Computed values

Formula	Symmetry	System	Theory	Remark	Result
ordered Hf₀.₅Zr₀.₅O₂	P2₁, No. 4	Ag-on-Hf substitution (Ag_Hf), chemically ordered alloy	HSE06	less sure for a partly filled d or f shell; the host's gap may be too narrow	(2-/3-) level relative to the valence band maximum 2.85 eV; (2-/3-) level's depth below the conduction band minimum 2.88 eV
amorphous La₂O₃ with one added In atom	-	average of the lowest-energy sites of the cells	DD-PBE0 on r²SCAN geometries	not checked against measurements; a learned potential made the glass; this method may prefer other sites	(3+/+) level relative to the valence band maximum 2.63 eV
corundum (Al₂O₃)	-	Zn–Zr complex (Zn_Al–Zr_Al), global-minimum configuration found for each charge state	HSEsol	its two charges lie on unlike sites or axes; not checked against measurements	(0/-) level relative to the valence band maximum 6.70 eV; shift per unit pressure of the (0/-1) defect level measured from the valence band edge, E_T − E_V 11 meV/GPa; rate of change with pressure of E_C − E_T for the (0/-1) level 38 meV/GPa
ordered Ga₀.₅Al₀.₅Sb	P-4m2, No. 115	Mg-on-Al substitution (Mg_Al), chemically ordered alloy	DD-RSH-CAM + a hydrogenic model with r²SCAN's band mass	spin-orbit coupling matters here, and is left out; this method missed its lab check	(0/-) level relative to the valence band maximum 0.02 eV; (0/-) level's depth below the conduction band minimum 1.14 eV
an extra Ni atom in amorphous La2Hf2O7	-	mean over cells' lowest sites	r²SCAN	not checked against measurements; a learned potential made the glass	(3+/2+) level relative to the valence band maximum 0.62 eV; (2+/+) level relative to the valence band maximum 1.91 eV; (+/0) level relative to the valence band maximum 2.66 eV; (0/-) level relative to the valence band maximum 3.64 eV
beta-Ga2O3	C2/m	Ca on Ga's site next to a vacancy of O, on the O site with 3 Ga neighbours at a mean 1.91 Å and the Ga site with 6 O neighbours at a mean 2.00 Å, net spin 1 μB at charge 0 and 0 μB at charge -1, in a metastable form at charge -1	r²SCAN	one charge is never the lowest (negative U); this method missed its lab check	(0/-) level relative to the valence band maximum 2.31 eV; (0/-) level's depth below the conduction band minimum 0.71 eV
ordered Mg₀.₇₅Cd₀.₂₅Te	P-43m, No. 215	Si-on-Cd substitution (Si_Cd), chemically ordered alloy	HSE06	spin-orbit coupling matters here, and is left out; a charge may not be stable; the host's gap may be too narrow	(0/-) level relative to the valence band maximum 2.74 eV; (0/-) level's depth below the conduction band minimum 0.02 eV
an adatom of Ti on free-standing monolayer TiS3	-	-	rev-vdW-DF2	depends on the cell's size; such values missed their lab check	(2+/+) level relative to the valence band maximum -0.57 eV; (2+/+) level's depth below the conduction band minimum 0.87 eV; position of the +2/+1 defect transition level relative to E_vac -6.15 eV